Simulation summary

Mg2Eu, (10-10) film, about 11 Å thick, with Ca for the outermost Eu / DFT (PBEsol) / calculated band gap: 0.0 eV
InPdRhY(110) slab in F-43m, cubic, slab thickness = 7.0 Å / HISS / calculated band gap: 0.0 eV
AlTl2NaF6 in Fm-3m, cubic / hybrid DFT (HSE06) / calculated band gap: 5.7 eV
Ba2SbSnP(100) slab in P21/m, monoclinic, slab thickness = 7.4 Å / hybrid DFT (HSE06) / calculated band gap: 0.8 eV
Sc5Ni4Zn in P4/mmm, (110) surface, 4.5 Å film / hybrid DFT (HSE06) / calculated band gap: 0.0 eV
In3Hg2Ag3Te6Se2 in P1, triclinic / hybrid DFT (HSE06) / calculated band gap: 0.6 eV
Au3Ni(110) slab in P4/mmm, tetragonal, slab thickness = 6.1 Å / HSE03 / calculated band gap: 0.0 eV
PdAsN in P213, cubic / PBEsol0 / calculated band gap: 0.9 eV